Simulation summary

| compound | space group | case | theory | calculated E_gap [eV] |
|---|---|---|---|---|
| Y₆NiBr₁₀ | #2 | - | r²SCAN+rVV10 | 0.56 |
| CaLaPdAu | - | (110) film, ≈10 Å thick, Au → Ni substitution at the outermost Au sites | HSE06 | 0.00 |